Calculated properties

## As1 Ge1 Te3 (space group R-3, no. 148)
r2SCAN+rVV10 results
density: 5.85 g/cm³
energy above competing phases: 5 meV/atom
cohesive energy: 2.95 eV/atom